First-principles data

[r2SCAN meta-GGA] tetragonal GaPt₂Fe (100) surface [I4/mmm], 3.9 Å thin film: work function φ = 4.53 eV